Computed values

formula  space group  case  method  remark  result
Fe2Al3  I4/mmm  -  MEAM (force field)  -  average volume per atom 13.2 Å^3/atom
Fe2ZnAl  P4/mmm  neutral Zn on the Fe site (Zn_Fe), 32-atom cell  HSE06  -  DOS within ~0.4 eV of EF 0.275 states/eV per atom; spin polarization near EF -24.33 %; max. atomic spin moment ms 3.037 μ_B
Ti3AuC  Pm-3m  B replacing C (B_C), 1 in 8  r2SCAN  -  DOS within ~0.4 eV of EF 0.555 states/eV per atom
(11-20) VMo2C2 surface  R-3m  10.3 Å film  LDA  doubtful: it includes the strain energy of another functional's geometry  specific surface energy 3.51 J/m^2
CsFeGaF6  P312  (11-20) surface, 8.1 Å film  HSE06  -  net magnetic moment μ 0.44 μ_B/atom
BaAg2  Cmmm  -  HSE12  doubtful  DOS within ~0.4 eV of EF 0.322 states/eV per atom
(100) MgAgCu2 surface  I-4m2  3.8 Å film  r2SCAN  -  workfunction 3.74 eV
(100) In4GaAsSb4 surface  I-4m2  9.0 Å film  r2SCAN  -  specific surface energy 0.47 J/m^2
CoPtCu4  P-3m1  -  PET-OMat-S (machine-learned potential)  -  average volume per atom 12.5 Å^3/atom
K2NaGaI4  P2/m  -  HSE06  -  calculated width of the largest electronic gap close to EF 3.848 eV; calculated energy of the lowest unoccupied state relative to the highest occupied state 3.848 eV
(110) IrCo4Al5 surface  P4/mmm  8.1 Å film  BEEF-vdW  -  workfunction 5.12 eV
(100) Sc2Ru3Al surface  Cmmm  10.8 Å film  WC  -  DOS within ~0.2 eV of EF 0.981 states/eV per atom
La3YPt8  Cm  Ba substituting for La (next to 4 La and 12 Pt), 1 in 9  PBEsol  -  substitution energy 0.92 eV
RuRh4Al5  P4/mmm  (110) surface, 6.3 Å film  HSE06  doubtful: it includes the strain energy of another functional's geometry  specific surface energy 2.28 J/m^2
CuInSnSe4  Imma  -  HSE06  -  enthalpy of formation -0.48 eV atom⁻¹
Pd8Ni3Pt  P1  -  PBEsol  -  ρ_calc 12.30 g/cm³; average nearest-neighbour interatomic distance 2.597 Å; cell parameter a 5.218 Å; unit-cell parameter b 5.392 Å; cell length c 6.879 Å; avg. distance from Ni to its 11 NNs 2.627 Å
In5Ga2As7  I-4m2  -  HSE06  -  calculated width of the largest electronic gap close to EF 0.509 eV; calculated energy of the lowest unoccupied state relative to the highest occupied state 0.509 eV
(010) AgTeI surface  C2/m  6.3 Å film  LDA  -  workfunction 5.48 eV
MgHg2Zn2Te5  Cm  neutral Hg on the Zn site (Hg_Zn) (site 1 of 2), 30-atom cell, from the pure elements  PET-MAD-S 1.6 (machine-learned potential)  -  E_form 0.64 eV
RhIn4  P2/m  neutral In on the Rh site (In_Rh), 30-atom cell, In-rich  PET-OMat-S (machine-learned potential)  -  E_form 0.53 eV
(111) antifluorite dimagnesium germanide surface  -  14.7 Å film  WC  doubtful: it includes the strain energy of another functional's geometry  specific surface energy 0.65 J/m^2
FeC6Sn2N6  P-3  2D slab, 2 layers  r²SCAN+D3(BJ)  -  VBM depth below vacuum 5.58 eV
SrLa5Ag6  -  (010)-cut slab, about 8 Å thick ({110} on the underlying cubic axes), with Cu for the outermost Ag  HSE06  -  workfunction 2.72 eV
TaCl3Br  Immm  -  HSE06+D3(BJ)  -  calculated width of the largest electronic gap close to EF 2.159 eV; calculated energy of the lowest unoccupied state relative to the highest occupied state 2.159 eV